## Cd₃ZnS₄ (P-43m), under 1.5 GPa
DFT (LDA) results
remark: without LO-TO splitting
highest zone-center phonon: 318 cm⁻¹

## SrGd₂Rh₈B₆ (Fmmm)
PBE+U results
largest spin moment on one atom: 6.930 μB

## GeSi₂N₄ (Pm), uniaxial [100] strain of -1.5%
DFT-PBEsol results
longest distance from Ge to its first shell of neighbours: 1.831 Å
mean transverse strain: 0.426 %

## Zn₃Pt₃Si₂ (Pmmm), under 8 GPa
DFT-PBEsol results
volume: 13.3 Å³ per atom